Computed values

When a nearest-neighbor F<sub>O</sub>–Y<sub>Hf</sub> pair in polar orthorhombic hafnia (Pca2<sub>1</sub>) (charge +1, spin 1/2, on the O site with 3 Hf at a mean 2.10 Å, about C1 symmetry, nucleus: Y with 6 O at 2.19 to 2.36 Å and 1 F at 2.20 Å, part of the defect, 2.36 Å from the atom with the most spin) is calculated with hybrid DFT (HSE06) (remark: the electron may be partly the host's own; the isotropic part lacks core polarization), the A<sub>iso</sub>(⁸⁹Y) is 1.85 MHz and the ⁸⁹Y uniaxial hyperfine constant (A∥ − a<sub>iso</sub>)/2 is -0.52 MHz.
We ran r2SCAN ΔSCF on r2SCAN+rVV10 geometries on a C atom (in C2H6N; bonded to 3 H and N; C-N 1.48 Å; one of 2 alike) of the adsorbed product of the step Hf(NMe2)3* → Hf(NMe2)2* + NMe2* (earlier: Hf(NMe2)4 dissociates at its bond to NMe2) on clean amorphous InGaZnO<sub>4</sub> surface (adsorbate coverage of 0.86 per nm²) (remark: not checked against measurements; one small patch, and a learned potential made the glass; the product may have lower forms) and found that its C 1s CLS referenced to C bonded to 3 H and N in free Hf(NMe2)4, average of 8 like atoms is 0.65 eV, its initial-state C 1s chemical shift relative to C bonded to 3 H and N in gaseous Hf(NMe2)4, averaged over 8 such sites is 1.75 eV and its final-state effect on the carbon 1s binding-energy shift relative to carbon bonded to 3 H and N in gas-phase Hf(NMe2)4, averaged over 8 such sites is -1.10 eV.
When an ordered monolayer of the phosphonic acid C10H6F17O3P (R-PO(OH)2 → RPO3H* + ½ H2, R = 1H,1H,2H,2H-perfluorodecyl) on adsorbate-free Co(0001) surface (molecules packed at 3.17 per nm², 1 to a cell) is calculated with optB88-vdW on rev-vdW-DF2 geometries (remark: not checked against measurements; uncertain by about 0.2 μB), the adsorption-induced change in the spin magnetic moment of the ferromagnetic slab is 0.0 μB per molecule.
We ran HSE06-D3(BJ)//r2SCAN+rVV10 on the etch step (*Si)2(*SiH)Si• + Cl2(g) → (*Si)2(*SiH)SiCl + Cl(g) (the dangling bond taking Cl from Cl2) on dimerized Si(100)-(2×1) with one terminal Si-H bond per dimer atom (1.18 nm² supercell) (remark: its electronic state is in doubt; its k-points omit Γ, so the gap may be too wide) and found that its calculated electronic band gap of the thin slab in the transition structure, with surface states included is 0.66 eV.